Simulation summary

Q: What does HSE06 + SOC give for the junction between Hg₀.₁₂₅Zn₀.₈₇₅Te and GaSb on GaSb(110)?
A: The valence band offset ΔE_v (positive if lower in the second layer) is -0.617 eV, the theoretical band gap E_g of the first layer is 1.60 eV and the theoretical band gap E_g of the second layer is 0.593 eV.

Q: What does r²SCAN+rVV10 give for the cubic ScB₁₂(110)/rock-salt MgO(100) interface?
A: The shortest interatomic distance across the interface is 1.52 Å and the interface dipole potential step ΔV is 3.71 eV.

Q: What does r²SCAN+rVV10 give for Fm-3m Pt(100) on Pnma TiB(210), fit 2?
A: The separation work is 5.62 J/m², the shortest interatomic distance across the interface is 2.08 Å and the V_CPD is 1.49 eV.

Task: estimate the r²SCAN+rVV10 with HSE06 band edges result for R-3m Bi2Te2Se(0001) on Pca21 ZrO2(100).
Answer: valence band offset ΔE_v (positive if lower in the substrate) 2.71 eV and conduction band offset ΔE_c (positive if lower in the substrate) -2.49 eV

Task: estimate the r²SCAN+rVV10 result for the bcc Li(110)/orthorhombic AuSn₄(010) interface.
Answer: separation work 1.62 J/m², shortest interatomic distance across the interface 2.41 Å and V_CPD -1.09 eV

Task: estimate the r²SCAN+rVV10 with HSE06 band edges result for a tetragonal MoO₂(100)/tetragonal Sr₄P₂O(001) Schottky contact, fit 4 (remark: this method failed a lab check: a barrier's change between two metals on one substrate).
Answer: electron barrier height 1.63 eV and hole barrier height 0.274 eV

Q: What does r²SCAN give for AsGaO₄ [P6₂22]?
A: The epitaxial strain on silicon (111) at the optimal symmetry-conserving lattice match is 17.9 %, the ε_misfit for the best simple lattice match to Si(111) without symmetry breaking is 23.2 % and the ε_misfit on Si(111) (best simple lattice match) is 23.2 %.

Q: What does r²SCAN+rVV10 give for the orthorhombic Ag₃PSe₄(010)/cubic GaAs(111)A interface, fit 2?
A: The separation work is 0.626 J/m², the shortest interatomic distance across the interface is 2.53 Å and the interface dipole potential step ΔV is 0.402 eV.

Task: estimate the r²SCAN+rVV10 with HSE06 band edges result for P63mc MgTe(10-10) on C2/c Nb2O5(111).
Answer: valence band offset ΔE_v (positive if lower in the substrate) 3.05 eV and conduction band offset ΔE_c (positive if lower in the substrate) 2.06 eV

Q: What does r²SCAN+rVV10 give for the cubic BaS(100)/trigonal Te(101̄0) interface?
A: The separation work is 0.412 J/m², the shortest interatomic distance across the interface is 2.91 Å and the interface dipole potential step ΔV is -1.07 eV.

Q: What does r²SCAN+rVV10 with HSE06 band edges give for a hexagonal V₂AlC(0001)/cubic LiBr(100) Schottky contact (remark: this method failed a lab check: a barrier's change between two metals on one substrate)?
A: The electron barrier height is 1.64 eV and the hole barrier height is 4.49 eV.

Q: What does r²SCAN+rVV10 with HSE06 band edges give for F-43m ZnSe(110) on Pm-3m BaSnO3(110)?
A: The valence band offset ΔE_v (positive if lower in the substrate) is 2.74 eV and the conduction band offset ΔE_c (positive if lower in the substrate) is 2.49 eV.

Task: estimate the HSE06 + SOC result for the junction between GaAs and In₀.₃₁₂₅Al₀.₆₈₇₅P on GaAs(001).
Answer: conduction band offset ΔE_c (positive if lower in the first layer) -0.00485 eV, valence band offset ΔE_v (positive if lower in the second layer) 0.787 eV, theoretical band gap E_g of the first layer 1.30 eV and theoretical band gap E_g of the second layer 2.09 eV

Task: estimate the r²SCAN+rVV10 result for Fm-3m PbS(111) on F-43m GaAs(111)A, fit 4.
Answer: separation work 0.558 J/m², shortest interatomic distance across the interface 2.37 Å and interface dipole potential step ΔV -0.894 eV

Task: estimate the r²SCAN+rVV10 result for the rhombohedral Ti₅Al₂C₃(0001)/trigonal Ta₂C(0001) interface.
Answer: separation work 5.28 J/m², shortest interatomic distance across the interface 2.98 Å and V_CPD -0.284 eV

Task: estimate the r²SCAN+rVV10 result for the orthorhombic MoP₂(010)/monoclinic ScTaO₄(010) interface.
Answer: shortest interatomic distance across the interface 1.73 Å and interface dipole potential step ΔV 0.807 eV

Q: What does r²SCAN+rVV10 give for the cubic LaTe(100)/monoclinic Nb₂Se₃(101̄) interface?
A: The separation work is 1.10 J/m², the shortest interatomic distance across the interface is 2.87 Å and the V_CPD is -1.98 eV.

Q: What does r²SCAN+rVV10 give for the fcc Ag(100)/tetragonal SnO₂(110) interface (remark: this method failed a lab check: work of separation)?
A: The separation work is 1.30 J/m².

Q: What does r²SCAN+rVV10 give for Pna21 ZnSiN2(010) on R-3c TeO3(01-12)?
A: The separation work is 3.16 J/m², the shortest interatomic distance across the interface is 1.66 Å and the interface dipole potential step ΔV is -2.94 eV.

Q: What does r²SCAN+rVV10 with HSE06 band edges give for the 2D heterostructure ZrNCl/BiI₃ (remark: this method failed a lab check: barrier for holes)?
A: The valence band offset ΔE_v (positive if lower in the top layer) is 0.603 eV.

Q: What does r²SCAN+rVV10 give for the trigonal PtSe₂(0001)/cubic GeTe(111) interface (remark: this method failed a lab check: work of separation)?
A: The separation work is 0.348 J/m².

Task: estimate the r²SCAN+rVV10 with HSE06 band edges result for a C15 NdMg₂(100)/cubic AlP(100) Schottky contact (remark: this method failed a lab check: a barrier's change between two metals on one substrate; 4f levels left out).
Answer: electron barrier height 0.470 eV and hole barrier height 1.79 eV

Q: What does r²SCAN+rVV10 give for the cubic KNiF₃(110)/orthorhombic YFeO₃(001) interface?
A: The separation work is 2.19 J/m², the shortest interatomic distance across the interface is 1.99 Å and the interface dipole potential step ΔV is 0.436 eV.

Task: estimate the r²SCAN+rVV10 result for the hexagonal BN(0001)/trigonal CaMg₂Sb₂(101̄1) interface.
Answer: separation work 0.298 J/m², shortest interatomic distance across the interface 2.90 Å and interface dipole potential step ΔV -0.574 eV